First-principles data

Si₃₆N₂₂C₂₈H₅₄ model of a-SiCN:H at 39 at% H, reaction Si-C + HCl → Si-Cl + H-C of one molecule with one Si-C bond, one bond chosen as representative, 1.87 Å long, coordination 1 N + 3 C at the attacked Si and 2 H + 2 Si at the leaving C, angles to the bond at that C 105°, 113°, 117° | r²SCAN+rVV10 (remark: this method missed its lab check on reaction energies; the glass is a bond-switching model) | ΔG of reaction at 25 °C, 1 bar per gas 0.51 eV | ΔG of reaction at 400 °C, 1 bar per gas 1.09 eV | ΔG of reaction at 900 °C, 1 bar per gas 1.86 eV
amorphous In-Zn-O with In:Zn = 1:1, Zn atom (bonded to 4 O; 3.92 Å from the defect) at interstitial H (charge +1; as a hydroxyl; nearest metals Zn at 2.3 Å, Zn at 2.5 Å, In at 2.6 Å, Zn at 2.9 Å and In at 2.9 Å) | HSE06 on r²SCAN geometries (remark: such values missed their lab check; a learned potential made the glass) | ⁶⁷Zn quadrupole coupling C_Q (eQV_zz/h) 34.8 MHz
gas-phase reaction Zn(NEt2)2 → ZnH(NEt2) + EtN=CHMe | transition-state theory on ωB97M(2)//PBE0-D3(BJ) (remark: not checked against measurements) | log10 k_uni (s⁻¹) in the high-pressure limit at 200 °C -6.7 | log10 k_uni (s⁻¹) in the high-pressure limit at 300 °C -3.1 | log10 k_uni (s⁻¹) in the high-pressure limit at 400 °C -0.5
Si₀.₅Ge₀.₅(100)-2×1 with one H saturating the dangling bond of each dimer atom, etch step (*Ge)(*GeH)(*Si)SiH + H2O(g) → (*GeH)(*Si)SiH(OH) + *GeH (H2O breaking the Si-Ge back bond), Si site, nearest neighbors before the step: H 1.49 Å, Si 2.36 Å, Ge 2.40 Å, Ge 2.45 Å, bond broken: 2.40 Å, cell area: 1.22 nm² | HSE06-D3(BJ)//r²SCAN+rVV10 (remark: its k-points omit Γ, so the gap may be too wide; one random arrangement of the alloy) | calculated energy gap Eg of the thin slab with its surface states prior to the reaction 2.07 eV | position of the slab's highest filled level prior to reaction, with the vacuum level set to zero -5.26 eV | E_LUMO − E_vac of the slab before reaction -3.19 eV | calculated band gap of the thin slab at the transition state, including surface states 1.93 eV | calculated energy gap Eg of the thin slab with its surface states after reaction, before product desorption 2.18 eV
Au(111) (clean surface), ordered monolayer of the carboxylic acid C13H26O2 (R-COOH → RCOO* + ½ H2, R = dodecyl), coverage 5.49 molecules nm⁻², 2 per surface cell | BEEF-vdW on rev-vdW-DF2 geometries (remark: this kind of calculation missed its lab check; such changes were mostly too negative; without the herringbone reconstruction) | ΔΦ -0.75 eV
MgF₂(110), reaction Mg* + pyridine(g) → Mg(py)* (py = pyridine) at a top Mg atom (originally bonded to 5 F), lateral cell area of 1.58 nm² | HSE06-D3(BJ)//r²SCAN+rVV10 (remark: not checked against measurements) | reaction energy of the ligand uptake step -1.52 eV
hydroxyl-covered wurtzite-type ZnO(0001) bearing 5.6 bridge-bonded OH groups per square nanometer, O atom (in C2H5O3Zn; bonded to 2 O) of the adsorbed product of the step O-ZnEt* + O3 → O-Zn(OOOEt)* (earlier: ZnEt2 binds at O-H and loses Et as C2H6), θ = 0.92 nm⁻² | HSE06 ΔSCF on r²SCAN+rVV10 geometries (remark: its lab check passed, but had no case like this; the slab has an unscreened polarization field; the slab's own field lowers the top's lines by roughly 0.2 eV against the substrate's; the product may have lower forms; less sure, as electrons probably drifted into a level that the hole pulls down) | O 1s core-electron binding energy (CEBE) from the adsorbate-free substrate's vacuum level on a scale anchored to one measured line 537.42 eV | O 1s relative binding energy (substrate line set to zero) 4.31 eV
aqueous-phase ligand exchange equilibrium [Ru(H₂O)₆]³⁺ + C₂H₃N₃ ⇄ [Ru(C₂H₃N₃)(H₂O)₅]³⁺ + H₂O, ligand, in any protonation state: 1,2,4-triazole | r²SCAN-D4/SMD//B3LYP-D4 with 12 explicit outer waters (remark: the same calculation in ωB97M-V/SMD missed its lab check; the method's mean absolute error on like measurements is 1.9 log units) | log K for binding at 25 °C 7.0
perovskite SrTiO3 with 4 Ca for Sr in 8 formula units, one quasi-random cell, (001) film at +3% biaxial strain, space group Pm, pseudocubic axes a ≤ b, single domain at 0 K and fixed strain | DFT-PBEsol (remark: the same calculation in r2SCAN+rVV10 missed its lab check; the perovskite cell's tilts and polarity may come from its cation order; for one orientation of the dopants; the cell is polar, so this may be a frozen ferroelectric's response; omits the quantum motion that keeps real SrTiO3 non-polar) | large-signal εr (E ⊥ film plane, ±1 MV/cm) 47.1 | induced out-of-plane polarisation at a field of 1 MV/cm 4.08 μC/cm2 | out-of-plane Wst at 1 MV/cm 2.04 J/cm³
anatase TiO₂ (I4₁/amd, No. 141), substitutional Sc on the Ti site | DFT-HSE06 | distance between Sc and its nearest neighbor O in the +3 charge state 1.92 Å | off-center displacement of Sc (charge state +3) 0.17 Å | distance between Sc and its nearest neighbor O in the +2 charge state 1.93 Å | off-center displacement of Sc (charge state +2) 0.27 Å | distance between Sc and its nearest neighbor O in the -1 charge state 2.04 Å | off-center displacement of Sc (charge state -1) 0.00 Å
quartz (SiO₂) (P3₂21, No. 154), substitutional Nb on the Si site, charge 0, spin 1/2, about C2 symmetry, nucleus: Si with 4 O at 1.61 Å, 3.22 Å from the atom with the most spin, mean of 2 alike | DFT-HSE06 (remark: the isotropic part lacks core polarization) | ²⁹Si isotropic hyperfine coupling constant -4.44 MHz | ²⁹Si anisotropic HFCC A_aniso (A∥ = A_iso + 2A_aniso) -0.81 MHz
pseudomorphic Pd monolayer on Ru(0001) | r²SCAN+rVV10 (remark: the added element's arrangement is assumed) | Ed − EF (outermost-layer Pd atoms) -2.31 eV
clean (001) face of TiSi₂ in the C54 structure, C atom (bonded to 3 H and Si; one of 4 alike) of intact adsorbed SiMe3(NHSiMe3), θ = 0.64 nm⁻² | r²SCAN ΔSCF on r²SCAN+rVV10 geometries (remark: not checked against measurements; the thin slab distorts; the surface is metastable, as it has a lower form; a bond of the surface opens; the hole is probably overscreened in this small cell) | core-level C 1s binding-energy shift (relative to C bonded to 3 H and Si in gaseous SiMe3(NHSiMe3), after adding the adsorbate-free surface's work function) -0.78 eV | final-state (screening) part of the C 1s shift (relative to C bonded to 3 H and Si in gaseous SiMe3(NHSiMe3), after adding the adsorbate-free surface's work function) -1.53 eV
free pair of neutral helium and ruthenium atoms, vs. Ecm, classical scattering on the repulsive part of V(r), lowest state found | scalar-relativistic PBE0 (remark: not checked against measurements) | cross section for momentum transfer at an energy of 100 eV 1.52 Å² | cross section for momentum transfer at an energy of 300 eV 0.795 Å² | cross section for momentum transfer at an energy of 1000 eV 0.331 Å² | cross section for momentum transfer at an energy of 3000 eV 0.117 Å²
HfZrO4 (Pc), S migration by the interstitial mechanism, an ordered alloy, path: the lowest for long-range travel along one line, charge +2 | DFT-r2SCAN (remark: not checked against measurements) | Em 1.39 eV
(001)-oriented polar orthorhombic Hf₀.₅Zr₀.₅O₂ (space group Pca2_1) between short-circuited (111)-oriented copper electrodes, film thickness 8 cation planes, ordered cation arrangement, misfit strain taken up by fcc Cu, sharp interfaces, no domain walls, P measured from cubic fluorite and directed away from the interface at plane 1 | r²SCAN+rVV10 (remark: not checked against measurements) | out-of-plane component of the cation–anion relative polar displacement for cation layer 2 0.31 Å | out-of-plane component of the cation–anion relative polar displacement for cation layer 3 0.32 Å | out-of-plane component of the cation–anion relative polar displacement for cation layer 4 0.33 Å | out-of-plane component of the cation–anion relative polar displacement for cation layer 5 0.33 Å | out-of-plane component of the cation–anion relative polar displacement for cation layer 6 0.34 Å | out-of-plane component of the cation–anion relative polar displacement for cation layer 7 0.37 Å
Al substituting for Ni at the (101) twin boundary in MnP-type NiSi, substituting on the most compressed Ni site, one solute atom per 1.01 nm² | DFT-r2SCAN (remark: not checked against measurements) | E_seg vs. substitutional solute in bulk NiSi (E_seg < 0: segregation favored) -0.13 eV
antipolar orthorhombic (Pbca) Hf₀.₅Zr₀.₅O₂ doped with 18.8 cat.% Yb, charge-compensated by oxygen vacancies on 4.69% of the O sites, zero stress, one Hf₁₃Zr₁₃Yb₆O₆₁ special quasirandom structure (SQS) | r²SCAN+rVV10 (remark: not checked against measurements; the polar phase is strongly distorted; a more distorted form of the stress-free antipolar phase is lower) | energy relative to the polar orthorhombic Pca2_1 phase -6.2 meV per formula unit
process e⁻ + AlF₃(CO) → AlF₃⁻ + CO (DEA, gas phase) | CCSD(T)//ωB97X-D3(BJ) (remark: not checked against measurements) | 0 K thermochemical limit for the reaction -0.34 eV
loss of H⁺ from C₂H₇NO to give C₂H₆NO⁻ in water, ligand, in any protonation state: ethanolamine | PBE0-D3(BJ)/SMD//B3LYP-D4 with no outer waters and a literature proton hydration energy (remark: the same calculation in ωB97M-V/SMD missed its lab check; the method's mean absolute error on like measurements is 3.8 log units) | acid ionization constant (pK_a) at 25 °C 26.2
bare W(110), HfI4 adsorbed on a full inhibitor layer of acetic acid (bound by AcOH → C2H3O2* + ½ H2; 7.4 per nm²), less one molecule per cell,, 1.48 nm² cell, gas at 10 Pa | transition-state theory on optB88-vdW//r²SCAN+rVV10 (remark: not checked against measurements; with estimated vibrations) | log10 of the equilibrium site occupancy (fraction of sites) by the intact molecule at 250 °C, neglecting reactions -8.6
gas-phase reaction cod → cyclo[CH2CHCHCH2CHCHCHCH] + H2, cod: 1,5-cyclooctadiene | CCSD(T)//PBE0-D3(BJ) (remark: not checked against measurements) | heat of reaction, ΔH, at 298 K 105.6 kJ/mol
gas-phase reaction AlMe2Cl(OMe2) → AlMe2Cl + Me2O | ωB97M-V//PBE0-D3(BJ) (remark: this method missed its lab check) | bond dissociation enthalpy at 298 K 101.2 kJ/mol | reaction Gibbs free energy at 298 K and 1 bar 50 kJ/mol | reaction Gibbs free energy at 500 K and 1 bar 16 kJ/mol | reaction Gibbs free energy at 700 K and 1 bar -16 kJ/mol
OH-terminated wz-CoO(0001), 5.7 bridge-bonded OH per nm², a model for cobalt's native oxide, reaction C6H6N* + H2O → aniline + OH* at a full inhibitor layer of aniline (bound by aniline + OH* → C6H6N* + H2O; 3.6 per nm²), lateral cell area: 1.40 nm² | HSE06-D3(BJ)//r²SCAN+rVV10 (remark: r2SCAN+rVV10 missed its lab check on layers' densities and losses; includes a rearrangement of the surface) | activation barrier relative to the adsorbed state 0.37 eV